Computed values

Calculations on a Sb-on-Bi substitution (Sb<sub>Bi</sub>) in CsGeBiBr<sub>6</sub> in P312 (16.7% Sb-doped) with DD-RSH-CAM yield a theoretical largest gap near E<sub>F</sub> of 4.599 eV and a theoretical electronic gap between occupied and empty levels of 4.599 eV. Calculations on P substituting for S (site 2 of 6) in Pb3Cd5S6Te2 in Cm (1 in 12) with HSE06 yield a theoretical largest gap near E<sub>F</sub> of 1.277 eV and a theoretical electronic gap between occupied and empty levels of 0.000 eV. With HSE06, we obtain for GaIn<sub>2</sub>P<sub>2</sub>As in I-4m2 a theoretical largest gap near E<sub>F</sub> of 1.195 eV and a theoretical electronic gap between occupied and empty levels of 1.195 eV. Calculations on a neutral O vacancy (V<sub>O</sub>) (site 11 of 11) in Ti<sub>5</sub>BaO<sub>11</sub> in P2<sub>1</sub>/c (68-atom host supercell) with DD-PBE0 yield a theoretical largest gap near E<sub>F</sub> of 2.753 eV and a theoretical electronic gap between occupied and empty levels of 1.381 eV.